First-principles data

## (0001) surface of β-Si3N4 bearing 6.0 OH and 6.0 NH per nm², one impact of a neutral 25 eV Ar atom, incident along the normal, aimed at a point 0.1 Å from the highest Si atom, on a line that passes 0.96 Å from O 1.2 Å above the top and 1.84 Å from H 1.1 Å above the top, slab at 0 K, at the moment of the greatest force on the projectile
r2SCAN molecular dynamics results
remark: one trajectory, not a mean
force on the incident particle: 19.0 eV/Å
rNN(projectile–O): 1.75 Å
projectile depth below the topmost host atom (negative if above): -2.34 Å

## OH⁻/N(CH3)4⁺ etching of the Ge-H bond of the Ge(SiH3)3-H cluster (model for SiGe) in water, 3 more waters included explicitly, 1 mol dm⁻³ etchant with its components already associated, proceeds directly with no adduct
B3LYP-D4/C-PCM results
remark: this method missed its lab check; rough, as its top isn't a saddle; ωB97M-V's barriers for Ge and SiGe are far above those from measured etch rates
ΔG at 25 °C from the lower to the upper of the two points defining the ωB97M-V barrier: 139.5 kJ mol⁻¹

## HfF4(100) plus one HfF4 unit, reaction Hf* + 4 F* + 3 H(Me2amd)(g) → HfF(Me2amd)3(g) + 3 HF(g) (Me2amd = N,N'-dimethylacetamidinate) at the added Hf atom (originally bonded to 6 F), 1.52 nm² surface cell
HSE06-D3(BJ)//r2SCAN+rVV10 results
remark: r2SCAN+rVV10 missed its lab check on which materials etch
net reaction energy per atom removed: 2.82 eV

## the gas-phase dissociative ionization e⁻ + SrCp2 → SrCp⁺ + Cp + 2 e⁻
CCSD(T)//ωB97X-D3(BJ) results
remark: not checked against measurements
thermodynamic threshold (T = 0 K): 8.79 eV

## a shorted capacitor of wurtzite Al0.86B0.14N (0001) between Nb-ended NbN(111) electrodes, 8 cation planes thick, ordered alloy with zigzag chains of the rarer cation, rock-salt NbN strained to fit the film, single domain, planes counted from the interface that the polarization points away from
r2SCAN+rVV10 results
remark: not checked against measurements; an electrode reconstructed; an interface reacted
g(EF) for cation layer 7: 0.0023 per eV per cation
g(EF) for cation layer 8: 0.020 per eV per cation

## polar orthorhombic (Pca21) ZrO2 with N on 3.12% of the anion sites and Cl on 3.12% of the anion sites, stress-free, Zr32O60N2Cl2 cell
DFT (PBEsol) results
orientationally averaged static dielectric constant, clamped cell: 27.1
εaa(0) at fixed strain, a being the long axis: 23.5
clamped static relative permittivity along b: 28.8
εcc(0) at fixed strain, c being the polar axis: 28.8

## reaction of ZrF3(OSi(OH)3) with HF in water to yield Si(OH)4 and ZrF4, undissociated solutes at 1 mol L⁻¹ in pure water, no explicit solvent molecules
r2SCAN-D4/SMD//B3LYP-D4 results
remark: checked against only a few measurements; the continuum hydrates HF too weakly
change in Gibbs energy on reaction at 25 °C: -42.7 kJ mol⁻¹

## 2H-MoS2 (P63/mmc) with Re on 3.12% of the Mo sites (5.8×10²⁰ cm⁻³), bulk layered crystal, periodic array of neutral dopants, at the undoped r2SCAN+rVV10 lattice, no spin-orbit coupling
r2SCAN on r2SCAN+rVV10 geometries results
remark: the same calculation in HSE06 missed its lab check; the sampled k-points may miss some valleys
electron optical effective mass (undoped host, same electron concentration, jellium background): 0.699 mₑ
unscreened ħω_p (undoped host, same electron count, jellium background): 1.07 eV

## amorphous In-Ga-Zn-O (In:Ga:Zn = 4:1:1), O atom (bonded to 4 In; 3.46 Å from the defect) at interstitial H (charge +1; as a hydroxyl; nearest metals In at 2.7 Å, Zn at 2.7 Å, Zn at 2.8 Å, In at 2.8 Å and In at 2.9 Å)
r2SCAN meta-GGA results
remark: not checked against measurements; a learned potential made the glass; without the cell's charged background, about 0.2 eV higher per unit of positive charge; with the core hole its sign may differ
O 1s binding energy shift without final-state effects, relative to the O average in the defect-free film: -0.08 eV
defect-induced initial-state shift in the O 1s binding energy of the same atom: 0.30 eV

## As substituting for Ga near the interface between Al2O3 and As-terminated In0.5Ga0.5As(001), 5.4 Å deep in In0.5Ga0.5As at the lower interface 2, As-terminated In0.5Ga0.5As(001)/Al2O3, 4 As neighbours
HSE06 hybrid DFT results
remark: one site in one model; one charge is only metastable; this method missed its lab check
energy of the 0/-1 transition level relative to the valence-band edge of In0.5Ga0.5As: 1.11 eV
E_CBM(In0.5Ga0.5As) − ε(0/-1): -0.59 eV
defect level (0/-1) above EV of a-Al2O3: 4.69 eV
Ec − E(0/-1), amorphous Al2O3: 0.74 eV

## ζ-diniobium pentoxide, Ba incorporated on the Nb sublattice (Ba(Nb))
DD-RSH-CAM results
emission linewidth at 300 K for hole capture by the -1 charge state: 0.85 eV

## polar orthorhombic (Pca21) ZrO2 with Ti on 12.5% of the cation sites, (001) film at 0% biaxial strain, one quasi-random Zr28Ti4O64 cell, uniform polarization reversal through the tetragonal structure
r2SCAN+rVV10 results
remark: this method missed its lab check; real films switch at far lower fields
forward intrinsic coercive field (maximum-slope estimate from the switching path): 10.9 MV/cm
backward intrinsic coercive field (maximum-slope estimate from the switching path): 10.0 MV/cm